Calculated properties

[DFT (PBEsol)] YAu2Si2 (I4/mmm): volume per atom = 18 Å³ per atom
[r2SCAN+D4] Ga2S3 (gallium(III) sulfide) (R-3m): ρ_calc = 4.14 g/cm³, decomposition energy ΔEd (compound minus competing phases) = 150 meV/atom [lab value: Ga2S3 (Cc): density 3.65 g/cm³ (298 K)]
[r2SCAN+rVV10] RbBaAs (F-43m): theoretical VBM–CBM gap = 1.1 eV
[r2SCAN meta-GGA] Ra2PdZrO6 (Fm-3m): E_form = -2.5 eV per atom
[r2SCAN+rVV10] anatase-type zirconia: E_form = -3.7 eV per atom [lab value: ZrO2 (baddeleyite, P21/c): formation enthalpy -1101 kJ/mol (298.15 K)]
[r2SCAN meta-GGA] RuP6S2 (C2/m): net magnetic moment μ = 0.0 μB/atom
[DFT (PBEsol)] ScZrZn2 (Fm-3m): E_form = -0.3 eV per atom
[r2SCAN meta-GGA] TaOCl2 (tantalum oxide dichloride) (C2/m): ρ_calc = 5.27 g/cm³, decomposition energy ΔEd (compound minus competing phases) = 3 meV/atom, E_coh = 5.46 eV per atom